First-principles data

With ωB97X-D3(BJ), we obtain for gaseous La(OAc)3⁺ (doublet, rearranged, cation of: tris(acetato)lanthanum) a Hirshfeld charge on the La atom of 1.12 e and a Hirshfeld spin population on the La atom of 0.00.